DFT results

ωB97M-V//PBE0-D3(BJ) gives the gas-phase reaction GeH3(SMe) → GeH2 + MeSH (remark: not checked against measurements) an activation enthalpy at 298 K (one step) of 201.9 kJ/mol, a Gibbs energy of activation at 298 K and 1 bar (one step) of 201 kJ/mol, a Gibbs energy of activation at 500 K and 1 bar (one step) of 200 kJ/mol and a Gibbs energy of activation at 700 K and 1 bar (one step) of 199 kJ/mol.
PBE0-D3(BJ)//ωB97X-D3(BJ) gives the gas-phase dissociative ionization e⁻ + InCl(OMe) → InCl + OCH3⁺ (rearranged) + 2 e⁻ (remark: not checked against measurements) a thermochemical threshold energy at 0 K of 8.32 eV.
DD-PBE0 on HSE06 geometries predicts that a complex of a B-for-Si substitution and a B-for-Si substitution (BSi–BSi) in α-quartz SiO2 (charge -1, spin 1/2, about C1 symmetry, nucleus: Si with 4 O at 1.60 to 1.63 Å, 3.81 Å from the atom with the most spin) has a net spin on the atom (in its Voronoi cell) of 0.001 electrons.
HSE06 on r2SCAN geometries predicts that an O atom (bonded to 1 Ga and 3 Zn; 3.66 Å from the defect) at interstitial H (charge +1; as a hydroxyl; nearest metals Zn at 2.2 Å, Zn at 2.4 Å, Ga at 2.4 Å, Zn at 2.5 Å and Zn at 2.5 Å) in amorphous In-Ga-Zn-O (In:Ga:Zn = 1:3:2) (remark: such values missed their lab check; a learned potential made the glass) has a quadrupole coupling C_Q of ¹⁷O of -3.26 MHz.
LAK ΔSCF on r2SCAN geometries gives the O atom (of those within 4 Å) whose 1s level changes most at an O vacancy holding one H (charge -1; with two electrons trapped on metals) in InGaZnO4 (amorphous) (remark: not checked against measurements; a learned potential made the glass; some sites may ionize in a larger cell; some sites aren't minima in HSE06; some sites include a lasting rearrangement of the glass; most sites are probably less stable than at charge +1) a scatter (1σ) of the core-level O 1s binding-energy shift (over 47 sites) of 0.51 eV.
r2SCAN on HSE06 geometries predicts that a complex of substitutional Pt and substitutional C (PtSi–CSi) in c-Si (charge -1, spin 1/2, about Cs symmetry, nucleus: Si with 3 Si at 2.37 Å and 1 Pt at 2.40 Å, 2.4 Å from the atom with the most spin) (remark: rough, as it's sensitive to the k-mesh; the isotropic part lacks core polarization) has an isotropic ²⁹Si hyperfine coupling a of -175 MHz and an axial ²⁹Si hyperfine coupling b (A∥ = a + 2b) of -18.1 MHz.
r2SCAN meta-GGA gives nitrogen at the (10-13)[1-210] symmetric tilt grain boundary in hcp ruthenium (one impurity atom per 0.67 nm²) (remark: not checked against measurements; the host has moments that may be an artifact) a free-surface segregation energy from an interstitial site in bulk Ru (negative if bound) (solute at its most stable site on either fracture surface) of -2.63 eV.
HSE06 hybrid DFT gives a Ni interstitial (Ni_{i}) in c-BP (μi = μi(pure element) for every species) (remark: a lower state may be missing; a hybrid suits this metal reservoir poorly; not checked against measurements) a formation energy with Fermi level in mid gap of 2.67 eV, a most stable charge with Fermi level in mid gap of 0.00 e, a formation energy with Fermi level at valence band top (charge +1) of 2.43 eV and a formation energy with Fermi level at valence band top (charge 0) of 2.67 eV.
one-shot HSE06 on r2SCAN+rVV10 orbitals and geometries predicts that an M-phase (P21/c) HfO2 (100) film with 6 layers of metal ions and vacuum on both sides (1 O adsorbed as peroxide per 27 Å² cell on each surface) (remark: not checked against measurements; the k-mesh can miss a band edge) has an ionisation energy (face with the higher vacuum level) of 8.58 eV, an ionisation energy (face with the lower vacuum level) of 7.66 eV, an electron affinity (face with the higher vacuum level) of 3.97 eV, an electron affinity (face with the lower vacuum level) of 3.05 eV and a calculated band gap (counting any surface states) of 4.61 eV.
r2SCAN on r2SCAN+rVV10 geometries gives a C atom (in C2H6Si; bonded to 3 H and Si) of the adsorbed product of the step SiMe3* → SiMe2* + Me* (earlier: SiMe3(NMe2) dissociates at its bond to NMe2) on adsorbate-free Mo(110) (θ = 0.89 nm⁻²) (remark: the product may have lower forms) a Bader charge of C (ground state) of -0.72 e, a Bader charge of C (with the core hole, counting its charge) of -1.37 e and an adsorbate's gain of Bader electrons with the core hole (which overstates the charge transfer) of 0.75.
r2SCAN with HSE06 band edges predicts that a P-for-O substitution (PO) in monoclinic ZrO2 (P21/c) (Wyckoff position 4e, coordinated by 3 Zr and 1 O at an average distance of 2.21 Å) (remark: an unsure finite-size correction; the host's gap may be too narrow; this method missed its lab check) has a transition level above valence band (+5/+3) of 2.58 eV and a transition level below conduction band (+5/+3) of 2.62 eV.
PBE0-D3(BJ)//ωB97X-D3(BJ) gives the gas-phase dissociative electron attachment e⁻ + Si(nBu)Cl2 → SiCl2 + nBu⁻ (remark: not checked against measurements) a thermochemical threshold energy at 0 K of 2.21 eV.
r2SCAN+rVV10 gives the etch step (*N)SiF3 + H(g) → *NH + SiF3(g) (H• breaking the last Si-N back bond, from the N side; once the site has reacted with 2 HF) on amorphous Si3N4 with surface concentrations [F] = 4.3 nm⁻² and [NH] = 4.3 nm⁻² (at a site with one Si that starts bonded to F at 1.57, F at 1.58, F at 1.58 and N at 1.67 Å, whose 1.67 Å bond breaks, 1.16 nm² cell) (remark: one patch of a glass that a learned potential made; one site of one small amorphous model; the surface is metastable, as it has a lower form) a Hirshfeld charge of the reacting Si atom (at the transition state) of 0.51 e and a Hirshfeld charge of the reacting H atom (at the transition state) of 0.03 e.
scalar-relativistic r2SCAN gives an isolated pair of neutral Mg and In atoms (lowest electronic state found) an energy of the next electron configuration found above the lowest (0.8 Å apart) of 0.36 eV, an energy of the next electron configuration found above the lowest (0.9 Å apart) of 0.35 eV, an energy of the next electron configuration found above the lowest (1 Å apart) of 0.89 eV, an energy of the next electron configuration found above the lowest (1.4 Å apart) of 1 eV, an energy of the next electron configuration found above the lowest (1.5 Å apart) of 0.84 eV and an energy of the next electron configuration found above the lowest (1.6 Å apart) of 0.67 eV.
ωB97M-V/SMD//B3LYP-D4 with 12 explicit outer waters predicts that C2H6O7P2²⁻ dissolved in water (singlet, protonated at alcohol O and phosphoryl O ×2; ligand, in any protonation state: 1-hydroxyethane-1,1-diphosphonate) has a mean total intrinsic atomic orbital charge on the outer waters of -0.49 e.
ωB97M-V/SMD//B3LYP-D4 predicts that water-induced Si–Ge bond scission in aqueous SiH2(OH)-Ge(SiH3)3 (a molecular model of SiGe) (in neat water with 3 additional explicit waters, associative route) (remark: this method missed its lab check) has a Gibbs energy of the reactant complex relative to the separated reactants (25 °C) of 15.2 kJ/mol, a Gibbs energy of the first intermediate relative to the separated reactants (adduct, 25 °C) of 47.6 kJ/mol, a Gibbs energy of the second transition state relative to the separated reactants (Si-Ge breaks and H transfer, 25 °C) of 55.1 kJ/mol, a Gibbs energy of the second intermediate relative to the separated reactants (with the bond broken and a new group on the center, 25 °C) of 35.1 kJ/mol, a Gibbs energy of the third transition state relative to the separated reactants (H transfer, 25 °C) of 41.6 kJ/mol and a Gibbs energy of the product complex relative to the separated reactants (25 °C) of -60.3 kJ/mol.
B3LYP-D4/C-PCM gives the second transition state in the aqueous cleavage of the Si-N bond of Si(NHSiH3)3-NH2 (a cluster model of silicon nitride) by H2SO4 (3 further explicit waters, etchant at 1 mol/L, its parts already together, associative path; at this point: 2 H transfers) a Si-N distance (bond to the leaving group) of 2.016 Å and a magnitude of the imaginary frequency of 256 cm-1.
harmonic transition-state theory on r2SCAN+rVV10//rev-vdW-DF2 predicts that the dissociation of Ti(CH3CH(CH2)CH3)(CH3)Cl2* into Ti(CH3C(CH2)CH3)(CH3)Cl2* and H* on Al-terminated Al3Ti(110) (remark: the same calculation in rev-vdW-DF2 missed its lab check on barriers; may include the slab's own magnetism; further bonds break past the saddle) has a log10 of the forward rate constant in s⁻¹ (200 °C) of 5.2, a log10 of the forward rate constant in s⁻¹ (300 °C) of 6.6, a log10 of the forward rate constant in s⁻¹ (400 °C) of 7.6 and a log10 of the backward rate constant in s⁻¹ (300 °C, per site at unit coverages) of 9.9.
HSE06 hybrid DFT gives O interstitial in an electrode/dielectric/electrode stack of (001)-oriented monoclinic HfO2 between TaC(001) (d = 2.1 Å from the electrode's outermost plane, interface 2, 7.5×10¹³ cm^-2) (remark: one site in one model) a number of Bader electrons that the electrode gains from the defect of -0.71 and a Bader charge of the O atom of -1.34 e.
rev-vdW-DF2//r2SCAN+rVV10 gives acetic acid adsorbed on amorphous Al2O3 with 7.2 F per nm² (undissociated, 0.90 molecules/nm²) (remark: not checked against measurements; one small patch, and a learned potential made the glass; the surface is metastable, as it has a lower form) an adsorption energy (negative if bound) of -1.69 eV.
HSE06 on r2SCAN+rVV10 geometries predicts that polar orthorhombic (Pca21) ZrO2 with Si on 6.25% of the cation sites ((111) film at 0% biaxial strain, one quasi-random Zr30Si2O64 cell, lowest unconstrained path found for polarization reversal in 32 formula units) (remark: not checked against measurements; the path passes a structure below both polar states) has a switching barrier of 5.4 meV per formula unit.
HSE06 on r2SCAN+rVV10 geometries predicts that Ce-doped polar orthorhombic (Pca2_1) ZrO2 with Ce on 6.25% of cation sites, the dopants filling adjacent cation planes normal to the polar phase's c axis in turn (Zr30Ce2O64 supercell, zero stress) (remark: not checked against measurements) has a calculated band gap (counting any defect levels) of 3.99 eV.
ωB97X-D3(BJ) gives gaseous CF3 (name: trifluoromethyl radical) a harmonic wavenumber (mode 1 of 6 in ascending order) of 507 cm-1, a harmonic wavenumber (mode 2 of 6 in ascending order) of 509 cm-1, a harmonic wavenumber (mode 3 of 6 in ascending order) of 704 cm-1, a harmonic wavenumber (mode 4 of 6 in ascending order) of 1098 cm-1, a harmonic wavenumber (mode 5 of 6 in ascending order) of 1273 cm-1 and a harmonic wavenumber (mode 6 of 6 in ascending order) of 1274 cm-1.
HSE06 hybrid DFT predicts that HfO2:Y (Pca2₁, 18.8% cation-site substitution, 4.69% of O sites vacant for charge balance) (zero external stress, one Hf26Y6O61 SQS supercell, one domain, index 1 for the long axis and 3 for the polar axis, pointing along P relative to fluorite) (remark: not checked against measurements; the polar phase is strongly distorted) has an elastic constant C11 of 337 GPa, an elastic constant C22 of 403 GPa, an elastic constant C33 of 403 GPa, an elastic constant C23 of 129 GPa, an elastic constant C13 of 104 GPa and an elastic constant C12 of 117 GPa.